First-principles data

When a neutral Ag vacancy in Sr3Ag2Zn9 (space group Immm) (Ag-rich) is calculated with DFT-r2SCAN (remark: ends as Zn on Ag's site, 4.7 Å from a vacancy of Zn), the formation energy E_f is 0.77 eV.
We ran r²SCAN+rVV10 on a neutral Al vacancy in Cu2Al2Te3Se (space group C2) (Al-rich) (remark: ends as Cu on Al's site beside a vacancy of Cu) and found that its formation energy E_f is 2.01 eV.
We ran DFT-r2SCAN on a neutral vacancy on the manganese sublattice (V_Mn) in Mn2ZnS4 (space group Fd-3m, no. 227) (manganese-rich environment) (remark: ends as Zn on Mn's site beside a vacancy of Zn) and found that its formation energy E_f is 3.08 eV.
We ran DFT-r2SCAN on a neutral vacancy on the germanium sublattice (V_Ge) in Ru2SrGe2 (space group I4/mmm, no. 139) (germanium-rich environment) and found that its formation energy E_f is 4.12 eV.
When a neutral Sc vacancy in Sc4Ru7Ge6 (space group Im-3m) (Sc-rich) is calculated with DFT-r2SCAN (remark: ends as Ru on Sc's site, 5.0 Å from a vacancy of Ru), the formation energy E_f is 4.23 eV.
We ran DFT-r2SCAN on a neutral vacancy on the tantalum sublattice (V_Ta) in WTa3 (space group Immm, no. 71) (4j site at (0.5, 0, 0.26), Ta-rich conditions) (remark: ends as W on Ta's site, 3.3 Å from a vacancy of W) and found that its formation energy E_f is 3.09 eV.
When a neutral vacancy on the gallium sublattice (V_Ga) in chalcopyrite copper gallium diselenide (gallium-rich environment) is calculated with DFT-r2SCAN (remark: ends as Cu on Ga's site beside a vacancy of Cu), the formation energy E_f is 1.66 eV.
When a neutral La vacancy in LaScGe (space group I4/mmm) (La-rich) is calculated with DFT-r2SCAN (remark: ends as Sc on La's site beside a vacancy of Sc), the formation energy E_f is 2.22 eV.